crystal	symmetry	method	E_f [eV/atom]
Mg2Pd3Zn	P4/mmm	PET-OMat-S (machine-learned potential)	-0.67